When WCr [Imma] is calculated with PBEsol, the volume is 13.5 Å³ per atom.
When TaW$_2$(001) [C2/m] (12.1 Å thick film) is calculated with vdW-DF-cx, the density of states within about 0.2 eV of the Fermi level is 0.666 states/eV per atom.
We ran BEEF-vdW on a molybdenum substitutional on nickel in PdNiGe [P4/nmm] (site fraction 1/8) and found that its density of states within about 0.4 eV of the Fermi level is 0.461 states/eV per atom.
We ran PBEsol on a neutral Ti vacancy (13-fold site) in Ti6CuGa2 [P-62m] (27-atom cell) and found that its density of states within about 0.4 eV of the Fermi level is 1.125 states/eV per atom.
We ran HSE06 on V$_4$Al$_5$(001) [I4/mmm] (7.1 Å thick film) and found that its calculated band gap is 0.00 eV.
We ran BEEF-vdW on Mg$_3$La$_3$PdIn$_2$(10$\bar{1}$0) [P$\bar{6}$2m] (13.2 Å thick film) and found that its density of states within about 0.2 eV of the Fermi level is 1.213 states/eV per atom.
We ran MS-PBEl on a neutral native antimony interstitial in SnSb$_{11}$ [P3m1] (Sb-rich environment, 48 atoms per supercell) (remark: doubtful: it includes the strain energy of another functional's geometry) and found that its defect formation energy is 1.75 eV.
We ran PBEsol on a neutral platinum monovacancy (site 6 of 8) in Fe$_5$Co$_3$Pt$_8$ [Pm] (32-atom supercell, referenced to the pure elements) and found that its defect formation energy is 2.45 eV.